Calculated properties

PBEsol + transition-state theory with r2SCAN vibrations run on surface Si vacancy on Si-terminated MoSi2(112) (C11b phase), outermost atoms shifted to the lowest-energy configuration found without enlarging the as-cut cell (remark: the same calculation in r2SCAN missed its lab check on pure metals' adatoms; may depend on the cell's size; this form of the face wouldn't be stable in equilibrium; may not be converged with the cell's size) finished: common logarithm of the surface mass-transport product δD (cm³/s) for diffusion along [11-1] in stoichiometric material at 100 °C = -35.3, common logarithm of the surface mass-transport product δD (cm³/s) for diffusion along [11-1] in stoichiometric material at 300 °C = -26.1, common logarithm of the surface mass-transport product δD (cm³/s) for diffusion along [11-1] in stoichiometric material at 400 °C = -23.5
harmonic transition-state theory on rev-vdW-DF2 run on surface reaction CH3CH2OH* → CH3CHOH* + H* on the (111) face of iridium at an initial methylcyclopentadienyl (MeCp) coverage of 1.9 nm⁻², 1.61 nm² surface supercell (remark: this method missed its lab check on clean surfaces' barriers) finished: log10 of the rate constant of the forward reaction in s⁻¹ at 200 °C = 7.2, log10 of the rate constant of the forward reaction in s⁻¹ at 300 °C = 8.2, log10 of the rate constant of the forward reaction in s⁻¹ at 400 °C = 8.9, log10 of the backward rate constant in site⁻¹ s⁻¹ at 300 °C and unit coverages = 6.6
rev-vdW-DF2 run on Zr substituting for one Rh atom at a depth of 1.8 Å in Rh(100) (remark: this method missed its lab check on pure metals) finished: formation energy of substitutional Zr on the Rh site (referenced to the elemental solids) = -2.45 eV, energy change on moving the impurity to this site from an equivalent site 3.7 Å below the surface = -0.45 eV
PBEsol ΔSCF on r2SCAN+rVV10 geometries run on clean β-Ga2O3(010) surface, surface Ga atom (bonded to 4 O; level with the adsorbate-free surface's top heavy atom; one of 2 alike) beside intact adsorbed HCOOH, surface coverage 0.73 nm⁻² (remark: its lab check passed, but had no case like this; the surface is metastable, as it has a lower form; its calibration, in a metal, may not carry over; at best metastable, as a reacted form is lower; a bond of the surface opens) finished: E_B(Ga 2p3/2) (adsorbate-free surface E_vac = 0, calibrated to one experimental line) = 1123.00 eV
PBE0-D3(BJ) on r2SCAN+rVV10 geometries run on normal-density SiO2 continuous random network generated by bond switching, reaction Si-O + H2 → Si-H + H-O of one molecule with one Si-O bond, one bond chosen for product stability, 1.64 Å long, coordination 4 O at the attacked Si and 2 Si at the leaving O, angle at that O 143° (remark: the same calculation in r2SCAN+rVV10 missed its lab check on reaction energies; the glass is a bond-switching model) finished: reaction energy ΔE referenced to the isolated molecule and the bare glass, negative if favorable = 0.12 eV
HSE06-D3(BJ)//r2SCAN+rVV10 run on hydroxylated monoclinic ZrO2(001), with 7.5 bridging OH per nm², reaction O-H* + O-HfCl3* → (O)2HfCl2* + HCl (later ligand exchange; following O-H* + HfCl4 → O-HfCl3* + HCl; the grafted Hf is bonded to two O and one OH of the surface), 1.07 nm² cell (remark: r2SCAN+rVV10 missed its lab check on barriers; a lower path may exist; the path ends above the lowest product, and the step's own rise may be far lower; the saddle may be that of another motion) finished: overall energy barrier including desorption (largest rise from any state to a later one) = 2.34 eV
PBE0-D3(BJ)/SMD//B3LYP-D4 run on the aqueous cleavage of the Si-O bond of Si(OH)2F-OSi(OH)3 (a cluster model of SiO2) by HF2⁻, 6 further explicit waters, etchant at 1 mol/L, an alternative to the lowest path found, associative path (remark: this method missed its lab check) finished: effective activation Gibbs energy at 25 °C (maximum rise above the lowest preceding minimum, reactants included) = 52.5 kJ mol⁻¹
rev-vdW-DF2 run on atomic Cl adsorbed on Si-terminated C54-TiSi2(111) precovered with 3.9 (Cp) per nm², 1.82 nm² surface supercell (remark: the surface itself rearranges; the layer has a lower arrangement that the search missed) finished: Bader net charge Q_ads = -0.70 e, work function change upon adsorption, ΔΦ = 0.01 eV, wavenumber of the stiffest harmonic adsorbate mode = 236 cm^-1
HISS run on SiO2 on Si0.75Ge0.25(110) coherently strained to Si, Si dangling bond (backed by three Si, a centre of the Pb family) with added O near the interface, 0.8 Å from interface 2 on the Si0.75Ge0.25 side (remark: one site in one model; shallow levels aren't counted; a lower structure may be missing; the passivant also bonds to other atoms; the defect moves or rebonds away from this site) finished: q(E_F = E_VBM), Si0.75Ge0.25 = 1 e, stable charge state for the Fermi level at the Si0.75Ge0.25 conduction band minimum = 0.00 e
HISS run on interstitial H near the interface of Hf0.5Zr0.5O2/SiO2 on Si(001), 0.7 Å into the amorphous SiO2 from interface 2, the first interface of SiO2 with Hf0.5Zr0.5O2, bonded to 1 O at charge +1, bonded to 1 Si at charge -1, Fermi level at the VBM of Si, against H2 molecules (remark: one site in one model; not checked against measurements) finished: formation energy of the defect with charge q = +1 = -0.64 eV
optB88-vdW//rev-vdW-DF2 run on the reaction IrF6* → IrF5* + F* on Al/Ir-terminated IrAl(110) precovered with 7.8 H per nm², 1.02 nm² cell (remark: the same calculation in rev-vdW-DF2 missed its lab check on clean surfaces' barriers; the layer rearranges into a higher form than its reference, and a lower one may exist; an adsorbed state may be short-lived) finished: activation energy from the adsorbed reactant = 0.00 eV
TASK on r2SCAN+rVV10 geometries run on a shorted capacitor of polar (Pca21) Hf0.5Zr0.5O2 (111) between Pt(111) electrodes, 6 cation planes thick, ordered alloy, fcc Pt strained to fit the film, abrupt single-domain model, polarization counted from cubic fluorite, with Si in place of all the outermost cations at its top interface, polarized toward the top interface (remark: not checked against measurements; an electrode reconstructed; rough, as the potential in the film isn't linear; an electrode reconstructed in the reference capacitor) finished: n-type Schottky barrier shift at the top interface with respect to the stoichiometric case = -0.59 eV